First-principles data

[PBEsol+SOC] ZnO (zinc(II) oxide) in I4cm, no. 108, Ni substituting for Zn (Ni_Zn), substitution level 1/16: net spin moment of the cell = 2.06 μB, largest spin moment on one atom = 1.528 μB, largest orbital moment on one atom, in size = 0.226 μB
[PBEsol] Hf3Zr2Ti2N7 in C2/m, no. 12: formation energy = -1.9 eV/atom
[OFR2] TaNbW2Se8 in P3m1, neutral Se vacancy (site 2 of 8), 36-atom cell, from the pure elements (remark: doubtful: it includes the strain energy of another functional's geometry): formation energy = 3.5 eV
[MACE-MPA-0 (machine-learned potential)] IrRhCoNi in R3m (remark: without LO-TO splitting): highest zone-center phonon = 252 cm-1
[LDA] famatinite Cu3SbS4, Au substituting for Sb (Au_Sb), substitution level 1/4: density of states within about 0.4 eV of the Fermi level = 0.394 states/eV per atom
[PBEsol] CoCrO4 (cobalt(II) chromate) in Cmcm, no. 63: reflectance at 589 nm = 33.06 %, refractive index at 589 nm = 2.420, extinction coefficient at 589 nm = 1.662, refractive index at 193 nm = 1.698, extinction coefficient at 193 nm = 1.683
[r2SCAN] SnGeSi2O8 in P1, no. 1: volume = 16 Å³/atom
[PBEsol] (010) Sc6SiTe5 surface in C2/m, no. 12, 18.3 Å thin film: work function = 3.4 eV
[WC] (100) SrRhSn surface in P4/nmm, no. 129, 11.2 Å thin film: density of states within about 0.2 eV of the Fermi level = 0.627 states/eV per atom
[r2SCAN] Sc5ZrRh4 in P4/mmm, no. 123: lattice constant a = 3.216 Å, lattice constant c = 17.36 Å
[optB88-vdW] (10-10) hcp barium metal surface, 7.5 Å thin film: work function = 2.5 eV [experimental value: Ba (bcc, Im-3m): work function 2.5 eV (photoelectric)]
[r2SCAN] (001) Nb6Mo5Cu surface in Immm, no. 71, 6.7 Å thin film: surface energy = 2.9 J/m2
[SevenNet-l3i5 (machine-learned potential)] Ti4AgZn in P4/mmm: formation energy = -0.2 eV/atom
[PET-OMAD-S (machine-learned potential)] Ca2WO3F4 in Cc, no. 9: volume = 15 Å³/atom
[PET-MAD-S 1.6 (machine-learned potential)] BaAgSi in P213, no. 198: shear modulus (Hill average) = 18.87 GPa, Young's modulus (Hill average) = 50.07 GPa, elastic constant C11 = 65.82 GPa, elastic constant C12 = 39.28 GPa, elastic constant C44 = 23.90 GPa, Poisson's ratio (Hill average) = 0.327
[TM] TiNiSi2, (100) thin film, roughly 11 angstroms thick, using the ordered phase's crystallographic axes: work function = 4.5 eV
[AM05] CaFeSn3 in I4mm, neutral Sn vacancy (2-fold site), 25-atom cell, from the pure elements (remark: doubtful: it includes the strain energy of another functional's geometry): formation energy = 1.8 eV
[GAM] C3NH5Br, two-dimensional (2D) nanosheet: electron affinity = 3.0 eV
[r²SCAN+SOC] Hf5ZrN6 in R32, no. 155: density of states within about 0.4 eV of the Fermi level = 0.238 states/eV per atom
[rev-vdW-DF2] C6NH6Br3 in P21/m, no. 11, neutral H vacancy (V_H) (site 3 of 5), vs. pure elements, 32 atoms/cell: formation energy = 2.8 eV
[HISS] CsUCuS3 in Cmcm, no. 63: largest spin moment on one atom = 1.871 μB
[r2SCAN] YAgSe2 in P-3m1, no. 164: calculated band gap = 1.5 eV
[PBEsol] TaNb2MoC2 in P3m1, Si substituting for C (next to 6 Nb), 1 in 8: substitution energy = 3.6 eV
[MACE-MPA-0 (machine-learned potential)] (11-20) Fe2CoNi surface in R3m, no. 160, 4.9 Å thin film (remark: doubtful: the cells may differ in a second way, such as a distortion that only some of them made, so their differences needn't come from the stated change): surface energy = 2.3 J/m2
[r²SCAN+SOC] Ba2MgAu in P4/mmm, no. 123: calculated band gap = 0.0 eV
[PBEsol+DMFT] PdPtIn2F12 in C2/m, no. 12: largest lasting moment of a d shell in the paramagnet = 1.820 μB, largest instantaneous moment of a d shell = 1.865 μB
[r²SCAN+D3(BJ)] WMoSe2Te2 in Cm, no. 8, two-dimensional (2D) nanosheet, 2L (remark: doubtful): electron affinity = 3.9 eV
[PBEsol] CoCu3In6 in P3m1, (11-20) surface, 6.7 Å film: density of states within about 0.2 eV of the Fermi level = 0.565 states/eV per atom
[PBEsol] Li2Ti2Pt2AlGa in P4mm: volume = 15 Å³/atom
[r2SCAN] Mg2SiO4 (magnesium orthosilicate) in P-3m1, no. 164, Pd substituting for Si (Pd_Si), substitution level 1/6: lattice constant a = 5.977 Å, lattice constant c = 4.853 Å, mean distance from the doped site to its 4 nearest neighbours = 1.995 Å, change in volume per atom = 2.178 %
[OFR2] Mg8In in I4/mmm, no. 139, neutral interstitial B (B_i), 27-atom host supercell: density of states within about 0.4 eV of the Fermi level = 0.367 states/eV per atom
[optB88-vdW] ZrTiPd6 in P63/mmc: density of states within about 0.4 eV of the Fermi level = 0.377 states/eV per atom